Calculated properties

Within SevenNet-l3i5 (machine-learned potential), the intermetallic TaNiAl2 (100) surface [I-4m2] (slab thickness = 9.4 Å) is found to have an E_surf of 1.84 J m-2. Within PET-OMAD-S (machine-learned potential), the (010) facet of copper indium telluride CuInTe2 [C2/m] (slab thickness = 6.2 Å) is found to have an E_surf of 0.45 J m-2. The (010) surface of BaPCl [Cc] (4.7 Å film) was studied in LAK (remark: doubtful: it includes the strain energy of another functional's geometry), where its E_surf equals 0.24 J m-2. the zincblende ZnS (110) surface (slab thickness = 13.3 Å) was studied in DFT-PBEsol, where its E_surf equals 0.53 J m-2. Within PW91, the intermetallic CoCuAl2 (110) surface [P4/mmm] (slab thickness = 6.0 Å) (remark: doubtful: it includes the strain energy of another functional's geometry) is found to have an E_surf of 1.55 J m-2. The (100) facet of lanthanum copper antimonide LaCuSb2 [P4/nmm] (slab thickness = 8.8 Å) was studied in PET-OMAD-S (machine-learned potential), where its E_surf equals 0.71 J m-2. the Al2CS (11-20) surface [P3m1] (slab thickness = 6.9 Å) was studied in DFT (LDA) (remark: doubtful: it includes the strain energy of another functional's geometry), where its E_surf equals 1.30 J m-2. The (0001) surface of Ni3Sn [P63/mmc] (6.3 Å film) was studied in SevenNet-0 (machine-learned potential), where its E_surf equals 1.22 J m-2. Within MACE-MPA-0 (machine-learned potential), the (010) facet of tungsten molybdenum carbide WMoC [Pna2_1] (slab thickness = 6.1 Å) is found to have an E_surf of 3.18 J m-2. the Hg2SSe (11-20) surface [P3m1] (slab thickness = 4.3 Å) was studied in PBE+D3 (remark: doubtful: it includes the strain energy of another functional's geometry), where its E_surf equals 0.26 J m-2. The (100) facet of magnesium zinc oxide Mg5Zn2O7 [C2/m] (slab thickness = 9.4 Å) was studied in DFT-PBE (remark: doubtful: it includes the strain energy of another functional's geometry), where its E_surf equals 1.16 J m-2. Within DFT-PBE, the (100) facet of magnesium zinc mercury oxide Mg3Zn2HgO6 [C2] (slab thickness = 14.7 Å) (remark: doubtful: it includes the strain energy of another functional's geometry) is found to have an E_surf of 1.10 J m-2.